r²SCAN+U gives triclinic BaFeB2O6 in P-1 a computed energy gap of 0.45 eV.
r²SCAN+rVV10 predicts that monoclinic LaNI in C2/m has an effective hole mass parallel to a of 0.35 m_0, a hole effective mass along [010] of 2.2 m_0 and a hole effective mass perpendicular to the ab plane of 14 m_0.